With PET-OMat-S (machine-learned potential), we obtain for FeNiZn₄CdAg in Pmmm (SL with (m, n) = (1, 1)) an elastic Debye temperature of 276.8 K.
With HSE06, we obtain for MnRhCoAl in F-43m a calculated band gap of 0.0 eV.
Calculations on CuIrAl₁₀ in Pmmm (SL with (m, n) = (1, 1)) with PET-MAD-S 1.6 (machine-learned potential) yield a shear modulus (Hill average) of 48.08 GPa, a Young's modulus (Hill average) of 124.1 GPa, a Poisson's ratio (Hill average) of 0.290, a longitudinal speed of sound in a polycrystal of 5.814 km/s, a transverse speed of sound in a polycrystal of 3.160 km/s and an elastic Debye temperature of 424.6 K.
Calculations on BaLa₂Fe in R3m with HISS yield a calculated band gap of 0.0 eV.
Calculations on Pb₅SnS₆ in P4/mmm with r2SCAN yield a calculated band gap of 0.2 eV.
With GLLB-SC, we obtain for Pt₂Ge₂TeSe in P2₁ (SL with (m, n) = (4, 4)) (remark: doubtful) a mean electron effective mass of 0.21 m_e.
With r2SCAN, we obtain for KInS₂ in C2 a lattice constant a of 12.28 Å, a lattice constant b of 7.304 Å, a lattice constant c of 6.588 Å, a density of 2.590 g/cm³, a mean distance to the nearest neighbour of 2.636 Å and a β of the conventional cell of 108.9 °.
Calculations on a sheet of Ni3GaTe2 (two layers, turned 180°, Te over Te) with LDA yield a calculated band gap of 0.0 eV.